ordered Hf₀.₅Ti₀.₅Si₀.₅Ge₀.₅ (Pm) | revTPSS | density of states within about 0.4 eV of the Fermi level: 0.356 states/eV per atom
MoSe₂, nanosheet, bilayer, one layer rotated by 180°, Se at the hollow site | LDA | calculated band gap: 1.21 eV
CsKSn2I6 (P4/mmm), 2 + 2 superlattice | PET-OMat-S+D3(BJ) (machine-learned potential) | volume: 47.2 Å³/atom
ordered Sn₀.₅Ge₀.₅S₀.₇₅SeTe₀.₂₅ (P3m1), superlattice with 4/4 periodicity | rev-vdW-DF2 | density of states within about 0.4 eV of the Fermi level: 0.334 states/eV per atom